{"formula": "Y2Zn", "sg": "Pnma", "case": "(010) surface", "xc": "r2SCAN", "work function [eV]": 3.33}
{"formula": "MoNiB(2 1 0)", "sg": "Pnma", "case": "spin-restricted", "xc": "r2SCAN", "work function [eV]": 4.93}
{"formula": "TaGaAl2(1 1 0)", "sg": "I4/mmm", "xc": "r2SCAN", "work function [eV]": 3.96}
{"formula": "Sr3Ca3RhPd2(10-10)", "sg": "P-62m", "xc": "r2SCAN+rVV10", "work function [eV]": 2.53}
{"formula": "TiNiAu(0 0 1)", "sg": "P4/nmm", "case": "spin-restricted", "xc": "r2SCAN+rVV10", "work function [eV]": 5.05}
{"formula": "YZrCN(1 1 0)", "sg": "P4/mmm", "xc": "r2SCAN", "work function [eV]": 3.14}
{"formula": "Ti2Sb3S4(0 0 1)", "sg": "P-1", "xc": "r2SCAN+D3", "work function [eV]": 5.69}
{"formula": "Li4MgSi2(0001)", "sg": "R-3m", "xc": "r2SCAN+rVV10", "work function [eV]": 2.63}
{"formula": "Ti5Fe2Ru8Sn2Si3(2 2 -3)", "sg": "C2/m", "case": "spin-restricted", "xc": "r2SCAN+rVV10", "work function [eV]": 4.46}
{"formula": "WSi2P2(10-11)", "sg": "P6_3/mmc", "xc": "r2SCAN", "work function [eV]": 4.82}
{"formula": "HfIrGe(1 0 0)", "sg": "Pnma", "xc": "r2SCAN", "work function [eV]": 3.20}
{"formula": "Ra2Zr6N9(0001)", "sg": "P-31m", "xc": "r2SCAN", "work function [eV]": 2.58}
{"formula": "Ti3CuO(0 1 0)", "sg": "Cmcm", "xc": "r2SCAN", "work function [eV]": 3.80}
{"formula": "Zr2VRe3(20-25)", "sg": "R-3m", "xc": "r2SCAN", "work function [eV]": 3.76}
{"formula": "ZrTi2N(1 0 0)", "sg": "Cmmm", "xc": "r2SCAN", "work function [eV]": 4.17}
{"formula": "Ti6Ru6OsAl(11-20)", "sg": "R-3m", "xc": "r2SCAN", "work function [eV]": 4.59}
{"formula": "half-Heusler HfIrAs", "sg": "F-43m", "case": "(100) surface", "xc": "r2SCAN", "work function [eV]": 3.98}
{"formula": "TiNb3S6(0001)", "sg": "P6_3/mcm", "xc": "r2SCAN+rVV10", "work function [eV]": 3.20}
{"formula": "hexagonal Ni2In(11-23)", "sg": "P6_3/mmc", "case": "spin-restricted", "xc": "PBEsol", "work function [eV]": 4.43}
{"formula": "Y2Pd6B(0001)", "sg": "R-3m", "xc": "r2SCAN", "work function [eV]": 4.30}
{"formula": "W5Si6(1 0 5)", "sg": "I4/mmm", "xc": "r2SCAN", "work function [eV]": 5.02}
{"formula": "Sc2NiAs(0 1 0)", "sg": "Cmcm", "case": "spin-restricted", "xc": "r2SCAN", "work function [eV]": 4.38}
{"formula": "MnCoSi2", "sg": "P21", "case": "(101) surface", "xc": "r2SCAN", "work function [eV]": 4.80}
{"formula": "CaGd2O3", "sg": "I4/mmm", "case": "(211) surface", "xc": "r2SCAN", "work function [eV]": 2.86}
{"formula": "RhPdIn2(1 1 0)", "sg": "Fm-3m", "xc": "r2SCAN+rVV10", "work function [eV]": 4.68}
{"formula": "WMo2Fe3Ge3(11-20)", "sg": "P3m1", "case": "spin-restricted", "xc": "r2SCAN", "work function [eV]": 4.55}
{"formula": "La3As2Cl2(0001)", "sg": "R-3m", "xc": "r2SCAN+D4", "work function [eV]": 3.73}
{"formula": "Ni3Si(10-10)", "sg": "P6_3/mmc", "case": "spin-restricted", "xc": "r2SCAN", "work function [eV]": 4.71}
{"formula": "BiSnNb2S4(0001)", "sg": "R-3m", "xc": "r2SCAN+rVV10", "work function [eV]": 6.04}
{"formula": "PtCuZn2(1 0 1)", "sg": "I4/mmm", "xc": "r2SCAN+rVV10", "work function [eV]": 4.45}
{"formula": "MgRh2IrSnGe(1 0 2)", "sg": "Pnma", "xc": "r2SCAN", "work function [eV]": 4.13}
{"formula": "MAX-phase Zr2InN(10-10)", "xc": "r2SCAN", "work function [eV]": 3.68}